Computed values

Calculations on BaCaSb4 in Pm with r2SCAN+rVV10 yield a crystal density of 5.72 g/cc, a ΔE vs. competing phases of 20 meV/atom, a cohesive energy E$_{c}$ of 3.41 eV per atom and a density of states at the Fermi level of 0.05 per eV per atom.